LDA gives a two-dimensional structure of ordered MgI1.25Br0.75 an ionization potential of 6.51 eV. HSE06@PBE predicts that the Al1 B1 N2(010) surface (space group Cm, no. 8) (t_film = 4.0 Å) has an ionization potential of 5.70 eV. LDA predicts that a two-dimensional structure of Ga1 Sb1 Se2 Te1 (space group R3m, no. 160) (number of layers: 1) (remark: doubtful) has an ionization potential of 4.67 eV. GGA-PBE predicts that the tetragonal zirconium oxide(100) surface (t_film = 12.7 Å) has an ionization potential of 5.55 eV. r²SCAN gives the (010) face of copper silver sulfide (AgCuS) (space group Cmcm, no. 63) (t_film = 13.5 Å) an ionization potential of 4.93 eV. vdW-DF2 gives the ordered Sn0.5Ge0.5S(010) surface (space group Cm, no. 8) (t_film = 5.9 Å) an ionization potential of 4.85 eV. r²SCAN predicts that a two-dimensional structure of ordered Hf0.5Ti0.5GeTe4 has an ionization potential of 4.91 eV. HSE06 gives a sheet of ZrS2 an ionization potential of 6.96 eV.